DFT results

We ran r²SCAN on r²SCAN+rVV10 geometries on a vacuum-separated HfO₂ (011) slab containing 8 cation layers and constructed from the monoclinic structure (space group P21/c) (4 H₂O adsorbed on each surface per 37 Å² cell) (remark: the same calculation in r2SCAN+rVV10 missed its lab check) and found that its E_surf (mean of both faces, relative to the crystal and free H2O at 0 K) is -0.54 J m⁻² and its adsorption energy per H₂O relative to the bare film (negative if favorable) is -1.332 eV.
We ran LDA on r²SCAN+rVV10 geometries on a free-standing (111) film of 5 cation layers cut from monoclinic (P21/c) ZrO2 (with 4 × (O replaced by 2 F) on each face per 49 Å² cell) (remark: not checked against measurements) and found that its E_surf (mean of both faces, relative to the crystal and free HF and H2O at 0 K) is -0.88 J m⁻², its energy with respect to the bulk monoclinic (P21/c) phase and isolated HF and H₂O molecules at 0 K is -272.0 meV per cation, its E_sub per substitution of 2 F for one O on the pristine slab, using HF and producing H₂O (negative when energetically favoured) is -1.851 eV and its absolute vacuum-level difference between the two surfaces is 0.00 eV.
We ran r²SCAN on r²SCAN+rVV10 geometries on a Pca2_1 Hf₀.₅Zr₀.₅O₂ (001) slab in vacuum (6 cation layers) (polar axis: c, ordering: alternate Hf and Zr planes, cell area: 26 Å², adsorbed per face: 2 H₂O/cell, positive-to-negative face transfer: 1 H⁺/cell) (remark: not checked against measurements) and found that its E_surf (mean of both faces, relative to the crystal and free H2O at 0 K) is -0.23 J m⁻², its total energy referenced to the bulk monoclinic (P21/c) crystal and isolated H₂O molecules at T = 0 K is -8.3 meV per cation and its bulk energy of the parent phase with respect to monoclinic P21/c bulk is 55.3 meV per cation.